crystal; case; method; result
gaseous CdI2; name: cadmium diiodide; ωB97M-V//ωB97X-D3(BJ); "I 5p character of the vertically ionized orbital 98 %; RMS radius of the vertically ionized orbital 1.9 Å"
gaseous PbI2; name: lead diiodide; ωB97M-V//ωB97X-D3(BJ); "I 5p character of the vertically ionized orbital 88 %; Pb 6s character of the vertically ionized orbital 5 %; Pb 6p character of the vertically ionized orbital 5 %; RMS radius of the vertically ionized orbital 2.3 Å"
gaseous AlMe2I; name: iododimethylaluminium; ωB97M-V//ωB97X-D3(BJ); "I 5p character of the vertically ionized orbital 81 %; C 2p character of the vertically ionized orbital 16 %; RMS radius of the vertically ionized orbital 2.0 Å"
gaseous SiClBr2I; name: dibromochloroiodosilane; ωB97M-V//ωB97X-D3(BJ); "I 5p character of the vertically ionized orbital 83 %; Br 4p character of the vertically ionized orbital 16 %; RMS radius of the vertically ionized orbital 2.0 Å"
gaseous AlHI2; name: hydridodiiodoaluminium; ωB97M-V//ωB97X-D3(BJ); "I 5p character of the vertically ionized orbital 99 %; RMS radius of the vertically ionized orbital 2.5 Å"
gaseous SnFI; name: fluoroiodotin; ωB97M-V//ωB97X-D3(BJ); "I 5p character of the vertically ionized orbital 69 %; Sn 5s character of the vertically ionized orbital 14 %; Sn 5p character of the vertically ionized orbital 11 %; F 2p character of the vertically ionized orbital 4 %; RMS radius of the vertically ionized orbital 2.1 Å"
gaseous SiMeI3; name: triiodo(methyl)silane; ωB97M-V//ωB97X-D3(BJ); "I 5p character of the vertically ionized orbital 100 %; RMS radius of the vertically ionized orbital 2.7 Å"
gaseous GaI2; name: gallium diiodide; ωB97M-V//ωB97X-D3(BJ); "I 5p character of the vertically ionized orbital 48 %; Ga 4s character of the vertically ionized orbital 30 %; Ga 4p character of the vertically ionized orbital 17 %; fraction of the vertically ionized orbital outside the occupied free-atom shells 5 %; RMS radius of the vertically ionized orbital 2.3 Å"
gaseous MgClI; name: chloroiodomagnesium; ωB97M-V//ωB97X-D3(BJ); "I 5p character of the vertically ionized orbital 98 %; RMS radius of the vertically ionized orbital 1.5 Å"
gaseous BI2; name: boron diiodide; ωB97M-V//ωB97X-D3(BJ); "I 5p character of the vertically ionized orbital 37 %; B 2p character of the vertically ionized orbital 34 %; B 2s character of the vertically ionized orbital 21 %; fraction of the vertically ionized orbital outside the occupied free-atom shells 8 %; RMS radius of the vertically ionized orbital 1.9 Å"
gaseous GeMeI; name: iodo(methyl)germanium; ωB97M-V//ωB97X-D3(BJ); "I 5p character of the vertically ionized orbital 39 %; Ge 4p character of the vertically ionized orbital 25 %; Ge 4s character of the vertically ionized orbital 15 %; C 2p character of the vertically ionized orbital 14 %; RMS radius of the vertically ionized orbital 2.1 Å"
gaseous GaH2I; name: dihydridoiodogallium; ωB97M-V//ωB97X-D3(BJ); "I 5p character of the vertically ionized orbital 91 %; H 1s character of the vertically ionized orbital 9 %; RMS radius of the vertically ionized orbital 1.7 Å"